{"formula": "tellurantimony (diantimony tritelluride)", "case": "uniaxial strain ∥ [1-100]: -0.8%", "xc": "MACE-MPA-0+D3(BJ) (machine-learned potential)", "lowest Γ-point phonon frequency excluding acoustic modes (imaginary reported as negative) [cm-1]": 55.58}
{"formula": "MnZn12", "sg": "Im-3, no. 204", "xc": "SevenNet-l3i5 (machine-learned potential)", "longitudinal wave velocity of the polycrystalline aggregate [km/s]": 3.367, "polycrystalline transverse sound velocity [km/s]": 1.113, "Debye temperature derived from elastic moduli [K]": 152.0}
{"formula": "Pd6GeSi2", "sg": "P-6, no. 174", "xc": "SevenNet-l3i5 (machine-learned potential)", "elastic modulus C44 [GPa]": 58.01, "Poisson's ratio (Voigt–Reuss–Hill average)": 0.393, "longitudinal wave velocity of the polycrystalline aggregate [km/s]": 4.807, "polycrystalline transverse sound velocity [km/s]": 2.021, "Debye temperature derived from elastic moduli [K]": 276.7}
{"formula": "GeSi3", "sg": "I-42d", "case": "-3% uniaxial strain along [100]", "xc": "DFT (LDA)", "lowest Γ-point phonon frequency excluding acoustic modes (imaginary reported as negative) [cm-1]": 112.1}
{"formula": "Fe4Pd3Pt", "sg": "C222, no. 21", "xc": "DFT-r2SCAN", "density [g cm⁻³]": 11.09, "mean nearest-neighbor separation [Å]": 2.658, "cell length a [Å]": 5.317, "lattice parameter b [Å]": 7.813, "unit-cell edge length c [Å]": 5.318, "average bond length from Pt to its 12 closest atoms [Å]": 2.693}
{"formula": "CdZn4S4Te", "sg": "R3m, no. 160", "xc": "DFT-HSE06", "calculated smallest direct gap [eV]": 1.101}
{"formula": "HfMoGe4", "sg": "C2/m, no. 12", "xc": "DFT (LDA)", "remark": "doubtful: it includes the strain energy of another functional's geometry", "formation enthalpy [eV atom⁻¹]": -0.31}
{"formula": "Ca2HgO3", "sg": "R-3m, no. 166", "xc": "DFT-r2SCAN", "remark": "without LO-TO splitting", "highest Γ-point phonon frequency [cm-1]": 683}
{"formula": "IrCuIn2", "sg": "Pmmm, no. 47", "xc": "SOGGA", "atomic volume [A^3/atom]": 16.3}
{"formula": "Nb3Se2Te4", "sg": "P3m1, no. 156", "xc": "BEEF-vdW", "density of states within about 0.2 eV of the Fermi energy [states/eV per atom]": 1.114}
{"formula": "Au2InGaTe4", "sg": "I-42m, no. 121", "xc": "DFT (LDA)", "formation enthalpy [eV atom⁻¹]": -0.15}
{"formula": "La3AlC", "sg": "Pm-3m, no. 221", "xc": "DFT-PBEsol", "density of states within about 0.4 eV of the Fermi energy [states/eV per atom]": 0.817, "highest phonon frequency at q = 0 for the cell used in the calculation [cm-1]": 391.5}
{"formula": "ZrIrAgAl", "sg": "F-43m, no. 216", "xc": "DFT-PBEsol", "remark": "without LO-TO splitting", "highest Γ-point phonon frequency [cm-1]": 243}
{"formula": "IrRhPt10", "sg": "C2/m, no. 12", "xc": "DFT-HSE06", "density of states within about 0.4 eV of the Fermi energy [states/eV per atom]": 1.097}
{"formula": "Ni6Ge2Si", "sg": "P-62m, no. 189", "case": "ε_biax = +1% in the (0001) plane", "xc": "DFT-PBEsol", "density of states within about 0.2 eV of the Fermi energy [states/eV per atom]": 0.354, "energy relative to the unstrained structure [meV/atom]": 0.474, "average in-plane normal stress (+ tensile, − compressive) [GPa]": 0.387}
{"formula": "ordered AlSb0.75As0.25", "sg": "R-3m, no. 166", "xc": "AM05", "atomic volume [A^3/atom]": 21.7}